formula; case; functional; remark; result
interstitial B at the Σ9 (221)[1-10] symmetric tilt grain boundary in fluorite CoSi2; one solute atom per 1.27 nm²; r²SCAN; "not checked against measurements; it's nearly two separate defects in one place; on the faces it's nearly two separate defects"; "free-surface minus interface segregation energy per solute atom (Rice-Wang, negative = embrittling), with the solute at its as-cleaved surface site -0.30 eV; free-surface segregation energy from its most stable form, which pushes one Co off its site into an interstice, in bulk CoSi2 (negative if bound) (solute left where the cleavage finds it) -0.32 eV"
As_Si at the coincidence interface of tetragonal MoSi2(110) with TiN(001); 1.06 nm² of interface per solute atom, surface cell ratio 6:12, relative rotation 1.7°, residual TiN strain 2.7% / -3.8%; r²SCAN; "this method missed its lab check; an idealized interface, with no sites tried inside the TiN"; "Rice-Wang strengthening energy per solute atom (positive = strengthening, negative = embrittling), solute remaining on the TiN surface 0.99 eV; solute-induced change in the work of separation per unit area, with the solute left on the TiN fracture surface 0.15 J/m²"
Si substituting for Hf at the (100) twin boundary in monoclinic HfO2; charge 0, one solute atom per 1.10 nm²; r²SCAN; not checked against measurements; "change in ideal work of separation per segregant atom, Rice-Wang thermodynamic model, segregant at its most favourable site on either fracture surface (negative if embrittling) -1.45 eV; Δ(2γ_int), solute at its most stable site on either fracture surface -0.21 J/m²; solute segregation energy to the free surface of HfO2, substitutional bulk reference, most favourable site on either fracture surface (negative favours segregation) -1.51 eV"
substitutional Si on the Ni sublattice at the NiAl(110)/N-terminated wurtzite AlN(000-1) coincidence interface; 0.93 nm² of interface per solute atom, surface cell ratio 8:11, relative rotation 12.4°, residual AlN strain 3.7% / -2.7%; r²SCAN; "this method missed its lab check; an idealized interface, with no sites tried inside the AlN; the conductor would break within itself first"; "Rice-Wang strengthening energy per solute atom (positive = strengthening, negative = embrittling), solute remaining on the NiAl surface -0.33 eV; solute-induced change in the work of separation per unit area, with the solute left on the NiAl fracture surface -0.06 J/m²"